First-principles data

## wurtzite GaN (space group P63mc), Mn on Ga's site next to Si on Ga's site, charge 0, spin 5/2, about Cs symmetry, nucleus: Ga with 4 N at 1.91 to 1.96 Å, 3.18 Å from the atom with the most spin
PBEsol on HSE06 geometries results
remark: the isotropic part lacks core polarization
isotropic hf interaction constant a of ⁶⁹Ga: 11.1 MHz
axial hyperfine coupling constant b of ⁶⁹Ga (with A∥ = a + 2b): 0.70 MHz

## β-Ga2O3 (space group No. 12), Ti at the Ga position neighboring Li at the Ga position, charge +1, spin 1, on the Ga site with 4 O at a mean 1.84 Å and the Ga site with 6 O at a mean 2.00 Å, about C1 symmetry, nucleus: Ga with 4 O at 1.82 to 1.89 Å, 4.73 Å from the atom with the most spin
DD-PBE0 on HSE06 geometries results
remark: the isotropic part lacks core polarization
isotropic hf interaction constant a of ⁶⁹Ga: -39.0 MHz
axial hyperfine coupling constant b of ⁶⁹Ga (with A∥ = a + 2b): 0.74 MHz